{"formula": "HfTi2Ru4Al", "sg": "Pmmm", "xc": "r2SCAN", "avg. distance from Ti to its 8 NNs [angstrom]": 2.678}
{"formula": "Ta2Ti3Nb4", "sg": "Fmmm", "xc": "r2SCAN", "avg. distance from Ti to its 8 NNs [angstrom]": 2.870}
{"formula": "Ta2Ti3NbMo10", "sg": "Amm2", "xc": "r2SCAN", "avg. distance from Ti to its 8 NNs [angstrom]": 2.757}